Computed values

crystal & symmetry & system & method & remark & result \\
\hline
Zr4C3N & R-3m & O substituting for N, 1 in 4 & DFT-PBE & - & density of states within about 0.4 eV of the Fermi energy 0.197 states/eV per atom \\
MoTe2 & P21/m & - & DFT-PBE & - & density of states within about 0.4 eV of the Fermi energy 0.355 states/eV per atom \\
TaNbC$_{2}$ & R$\bar{3}$m & tungsten-on-niobium substitution ($\mathrm{W_{Nb}}$), 1 out of 7 & DFT (LDA) & - & density of states within about 0.4 eV of the Fermi energy 0.344 states/eV per atom \\
Si$_{7}$CGe$_{6}$ & P1 & - & DFT-PBEsol & - & density of states within about 0.4 eV of the Fermi energy 0.073 states/eV per atom \\
Fe$_{6}$PtNi & P$\bar{6}$m2 & - & DFT-PBEsol & doubtful: it relaxed to a cell whose proportions differ from the given one's by over 8% & density of states within about 0.4 eV of the Fermi energy 1.574 states/eV per atom; spin polarization P close to the Fermi level 38.63 %; maximum atom-resolved spin moment 1.227 Bohr magnetons \\
o-ZrRuP & - & - & LAK & - & density of states within about 0.4 eV of the Fermi energy 0.500 states/eV per atom \\
TiSnSe$_{4}$ & Imma & - & DFT-PBE & - & density of states within about 0.4 eV of the Fermi energy 0.348 states/eV per atom \\
Cr3Si-type Nb$_{3}$Pt & - & - & DFT-PBEsol & doubtful & density of states within about 0.4 eV of the Fermi energy 1.028 states/eV per atom \\